DFT results

NbW₂B₆ (niobium tungsten boride) [R3̄m] was studied in optB88-vdW (remark: doubtful: the cell and its end members may not have kept one structure), where its E_mix (ref. NbB₂ and WB₂, both P6/mmm) equals -16.92 meV atom⁻¹.